gaseous MnI(CO)3, name: tricarbonyliodomanganese by ωB97M-V without VV10//ωB97X-D3(BJ) (remark: not checked against measurements; a ground state's spin is unsure) => isotropic static electronic polarizability 16.7 Å³
antipolar orthorhombic (Pbca) Hf0.5Zr0.5O2 with Ce on 6.25% of the cation sites, clamped to the polar phase's (111) plane at +3% biaxial strain, in its own lowest orientation, one quasi-random Hf15Zr15Ce2O64 cell by HSE06 on r2SCAN+rVV10 geometries (remark: not checked against measurements) => ΔE_HOMO relative to the polar Pca2_1 film, aligned at the anions -0.03 eV, CBM position referenced to the CBM of the polar Pca21 film, using anion alignment -0.10 eV
an intermediate of the gas-phase ligand exchange Rh(acac)(cod) + BH3 → RhH(cod) + BH2OC(CH3)(CHC(CH3)(O)), singlet, with both the old and the new bonds; acac: acetylacetonate, cod: 1,5-cyclooctadiene by ωB97M-V//ωB97X-D3(BJ) (remark: not checked against measurements) => enthalpy minus the summed enthalpies of the isolated reactants, all at 298 K -76.3 kJ/mol
reaction Ni(Me-amd)2(g) + 2/3 Si3H8(g) → NiSi2(s) + HMe-amd(g) + CH3NCCH2(g) + CH2NH(g) + 8/3 H2(g), HMe-amd: N,N'-dimethylacetamidine, Me-amd: N,N'-dimethylacetamidinate by rev-vdW-DF2 (remark: this method missed its lab check, putting depositions too far uphill) => electronic energy change of the reaction, ΔE 0.08 eV, Gibbs free energy of reaction at 200 °C and 1 bar partial pressure of each gas -2.62 eV, Gibbs free energy of reaction at 300 °C and 1 bar partial pressure of each gas -3.12 eV, Gibbs free energy of reaction at 400 °C and 1 bar partial pressure of each gas -3.63 eV